DFT results

According to DFT (LDA), tetragonal CaCo$_{2}$B$_{2}$N(100) in I4/mmm, no. 139 (3.4 Å slab) (remark: doubtful: it includes the strain energy of another functional's geometry) has a surface energy of 2.4 J/m².
At the DFT-PBEsol level, tetragonal NbVFe$_{2}$(110) in P4/mmm, no. 123 (3.9 Å slab) (remark: doubtful) shows a surface energy of 2.8 J/m².
At the DFT-HSE06 level, the (100) surface of Rh4NiZn in C2/m (13.0 Å film) (remark: doubtful: it includes the strain energy of another functional's geometry) shows a surface energy of 1.8 J/m².
At the SCAN+rVV10 level, tetragonal YSc$_{2}$ZrSb$_{2}$(100) in I4mm, no. 107 (8.3 Å slab) (remark: doubtful: it includes the strain energy of another functional's geometry) shows a surface energy of 1.4 J/m².
According to DFT-PBEsol, orthorhombic BaIn(001) in Cmcm, no. 63 (11.0 Å slab) has a surface energy of 0.5 J/m².
According to r2SCAN+D3(BJ)-ATM, monoclinic IrSbAs(010) in P2$_{1}$/c, no. 14 (9.5 Å slab) has a surface energy of 1.5 J/m².
According to DFT (LDA), tetragonal MgIn$_{2}$Po$_{4}$(101) in I-42m, no. 121 (11.4 Å slab) (remark: doubtful: it includes the strain energy of another functional's geometry) has a surface energy of 0.4 J/m².
At the DFT-PBEsol level, orthorhombic BaYNO(100) in Pca2$_{1}$, no. 29 (3.6 Å slab) shows a surface energy of 0.8 J/m².